Computed values

We ran DD-RSH-CAM on B on O's site in cubic Y2O3 in Ia-3 and found that its nearest-neighbor B-Y distance (charge state -2) is 2.30 Å, its B off-site displacement, q = -2 is 0.34 Å, its nearest-neighbor B-Y distance (charge state -3) is 2.29 Å and its B off-site displacement, q = -3 is 0.43 Å.
We ran DFT (r2SCAN) on B substituting for F in rhombohedral yttrium oxide fluoride in R-3m and found that its nearest-neighbor B-Y distance (charge state -4) is 2.22 Å and its B off-site displacement, q = -4 is 0.03 Å.